We ran LDA on the (001) face of m-hafnium(IV) oxide (7.9 Å thick layer) and found that its valence band maximum below the vacuum level is 7.55 eV.

When the (001) face of Co₃Cu₂ (Immm) (12.6 Å thick layer) is calculated with PBE, the calculated band-gap energy is 0.00 eV.

When a neutral Si monovacancy (V_Si) (site 2 of 2) in ordered Ge₀.₅Si₂.₅N₄ (I4̄) (28-atom supercell) is calculated with PBE, the total spin magnetic moment of the cell is 4 Bohr magnetons and the largest on-site spin moment is 0.436 Bohr magnetons.

When a Ce-for-Ge substitution (site 1 of 5) in ordered Si1.75Ge1.25N4 (P1) (substituted fraction x = 1/5) is calculated with PBEsol, the calculated width of the largest electronic gap close to E_F is 1.498 eV and the calculated gap between the highest occupied and lowest unoccupied levels is 1.498 eV.

We ran PBE on the (010) face of TaWGe₂Si₂ (Amm2) (7.0 Å thick layer) and found that its density of states within about 0.2 eV of the Fermi energy is 0.671 states/eV per atom.

We ran r2SCAN on the (100) face of Co₂NiSi₆ (I4/mmm) (5.6 Å thick layer) (remark: doubtful: the cells may differ in a second way, such as a distortion that only some of them made, so their differences needn't come from the stated change) and found that its mean nearest-neighbour distance is 2.265 Å, its slab thickness d between the centres of the outermost atoms is 4.111 Å and its minimum distance between any two atoms is 2.229 Å.

We ran optB88-vdW on the (110) surface of MoGeSi (I4mm) (7.0 Å film) and found that its density of states within about 0.2 eV of the Fermi energy is 0.712 states/eV per atom.

When Ti₃Co₃GeSi₂ (P6̄2m) is calculated with MACE-MPA-0 (machine-learned potential), the Hill-averaged shear modulus G_H is 76.05 GPa, the Hill-averaged Young's modulus is 200.2 GPa, the elastic tensor component C11 is 265.0 GPa, the elastic tensor component C12 is 119.4 GPa, the elastic tensor component C13 is 158.1 GPa and the elastic tensor component C33 is 233.8 GPa.